Simulation summary

formula	case	method	remark	result
melt-quenched Al2O3 thin film on Os2Al3-type Ru2Al3(110)	layer loading 51 atoms per square nanometre, mean of 2 model structures, 155 Å² cell in plane	r²SCAN	a learned potential made the layer	mean Al–Al bond distance between adsorbed atoms and the substrate 2.85 Å; average Al–O bond length between deposited atoms and the substrate 1.92 Å; average Ru–Al bond length between deposited atoms and the substrate 2.63 Å; average Ru–O bond length between deposited atoms and the substrate 2.27 Å
melt-quenched Al2O3 thin film on CsCl-type NiAl(110)	layer loading 48 atoms per square nanometre, mean of 2 model structures, 93 Å² cell in plane	r²SCAN	a learned potential made the layer	mean Al–Al bond distance between adsorbed atoms and the substrate 2.86 Å; average Al–O bond length between deposited atoms and the substrate 1.86 Å; average Ni–Al bond length between deposited atoms and the substrate 2.46 Å
CsCl-type RuAl(110) under a thin melt-quenched Al2O3 layer	layer of 50 atoms per nm², mean of 2 samples, 101 Å² surface cell	r²SCAN	a learned potential made the layer	mean Al–Al bond distance between adsorbed atoms and the substrate 2.84 Å; average Al–O bond length between deposited atoms and the substrate 1.90 Å; average Ru–Al bond length between deposited atoms and the substrate 2.69 Å; average Ru–O bond length between deposited atoms and the substrate 2.28 Å